Calculated properties

[BLYP] CdCuBi4S8 (space group C2/m) (remark: doubtful: it includes the strain energy of another functional's geometry): energy of mixing from CuBi2S4 and CdBi2S4 in the C2/m structure = 8.507 meV/atom